Calculated properties

We ran r2SCAN on Sc2PtGa2 (P4/mbm) and found that its ⟨ε_2^inter⟩ (800–2500 nm) is 27. When Ag3NiF6 (P21/c) is calculated with r2SCAN+U, the elastic modulus c11 is 95.9 GPa, the elastic modulus c12 is 79.6 GPa, the elastic modulus c13 is 64.7 GPa, the elastic modulus c22 is 111 GPa, the elastic modulus c23 is 62.0 GPa and the elastic modulus c33 is 90.7 GPa. When AuSn5 (Cmmm) is calculated with r2SCAN, the width of the photon-energy range with hyperbolic dispersion is 0.00 eV and the ⟨ε_2^inter⟩ (800–2500 nm) is 75. When HgBF4 (C2/m) is calculated with r2SCAN+rVV10 shifted to the HSE06 gap, the direct optical absorption onset E_onset at 1 μm⁻¹ is 4.54 eV, the computed blueshift of the absorption onset from the bandgap is 0.39 eV, the direct optical absorption onset E_onset at 10 μm⁻¹ is 4.64 eV, the α at 589 nm (direct transitions only) is 0.00 per μm and the limiting efficiency of a 0.5-micrometre-thick solar cell based on the direct absorption spectrum is 0.0 %. We ran r2SCAN on the 99Ru Mössbauer spectrum of Ru3AlGe2 (P4/mmm) and found that its average isomer shift relative to Ru metal is -0.57 mm/s. When MnCu5Ga2 (P4/mmm) is calculated with r2SCAN, the orbital-resolved DOS at E_F for Mn 3d (eV⁻¹ per Mn atom) is 0.39, the orbital-resolved DOS at E_F for Cu 3d (eV⁻¹ per Cu atom) is 0.076, the orbital-resolved DOS at E_F for Ga 4s (eV⁻¹ per Ga atom) is 0.048 and the orbital-resolved DOS at E_F for Ga 4p (eV⁻¹ per Ga atom) is 0.33. When AuScSnS3 (Cmcm) is calculated with HSE06, the computed bandgap energy is 1.02 eV. We ran r2SCAN+rVV10 on La8GeAs5 (I-4) and found that its shortest La–As distance is 3.02 Å and its shortest La–Ge distance is 3.05 Å. We ran r2SCAN on LaScPd2Ga2 (P-3m1) (remark: metallic, and in good metals electrons carry most of the heat) and found that its carrier thermal conductivity at room temperature according to the Wiedemann–Franz law is 14 W/(m K), its B/G is 5.24, its speed of longitudinal sound waves is 3.98 km/s, its transverse sound velocity is 1.55 km/s, its v_m is 1.76 km/s, its Debye characteristic temperature is 193 K and its κ_L,min is 0.53 W/(m K). When Na3IBr2 (Immm) is calculated with HSE06, the computed bandgap energy is 4.75 eV. When SrZn4Sn3 (P4/mmm) is calculated with r2SCAN, the shortest Zn–Sn distance is 2.72 Å and the shortest Sr–Zn distance is 3.60 Å. We ran r2SCAN on LiY2MnS5 (Cmc21) and found that its average volume of lithium atoms by Bader partitioning is 3.6 Å3, its average volume of yttrium atoms by Bader partitioning is 14.5 Å3, its average volume of manganese atoms by Bader partitioning is 10.8 Å3 and its average volume of sulfur atoms by Bader partitioning is 26.3 Å3. We ran r2SCAN+SOC on CsLaBeSe3 (Cmcm) and found that its valence-band spin splitting is 0.00 meV, its α (VB spin splitting) is 0.00 eV Å, its CB spin splitting is 0.00 meV and its SOC-induced spin-splitting parameter α (conduction band) is 0.00 eV Å. When Ba6RhBi2 (P21/c) is calculated with r2SCAN+rVV10, the number of electrons in occupied 6p states per Bi atom is 4.9 and the Bi 6p-band center vs. E_F (occupied states) is -1.97 eV. When shandite-type Ni3Sn2S2 (R-3m) is calculated with r2SCAN (remark: metallic, and in good metals electrons carry most of the heat), the carrier thermal conductivity at room temperature according to the Wiedemann–Franz law is 20 W/(m K), the B/G is 2.06, the speed of longitudinal sound waves is 4.42 km/s, the transverse sound velocity is 2.40 km/s, the v_m is 2.68 km/s, the Debye characteristic temperature is 314 K and the κ_L,min is 0.80 W/(m K). We ran r2SCAN on Sc5Cu4Zn (P4/mmm) and found that its V_zz(Zn) is -0.72 ×10²¹ V/m², its Zn quadrupolar asymmetry parameter η_Q is 0.00, its magnitude of C_Q(Zn) is 2.14 MHz and its highest NQR transition frequency for Zn is 0.641 MHz.